Simulation summary

Hf2Pd2InSb (I-42d), (001)-oriented surface, Hf2InSb-terminated, with 2 Pd beneath, from the bulk band edges by HSE06 -> electron affinity χ 3.83 eV
B2 TmZn, (100)-oriented surface, Zn-terminated, with Tm beneath by r²SCAN -> E_vac − EF 4.26 eV
γ′-Ni3Ga, (100)-oriented surface, terminated by 2 Ni, with NiGa beneath by r²SCAN -> E_vac − EF 4.79 eV
SnRuS (P21/c), (11-1)-oriented surface, S-terminated, with Sn beneath by r²SCAN -> mean tensile surface stress (τ11 + τ22)/2 0.7 N/m
trigonal Mg3Bi2, point defect O_Bi by HSE06 -> charge-state transition level (+/0) referenced to the VBM 0.24 eV, donor ionization energy (+/0) 0.00 eV
half-Heusler TbNiSb, (111)-oriented surface, Sb-terminated, with Ni beneath, from the bulk band edges by r²SCAN (remark: 4f levels left out) -> ionization potential (IP) 5.11 eV
Ca3Ru2O7 (P2/c), (010)-oriented surface, terminated by 2 O, with 2 O and 2 Ca beneath by r²SCAN -> E_vac − EF 4.21 eV
TlErS2 (R-3m), (0001)-oriented surface, terminated by a half-occupied layer of Tl, with S beneath, from the bulk band edges by HSE06 (remark: 4f levels left out) -> electron affinity χ 2.18 eV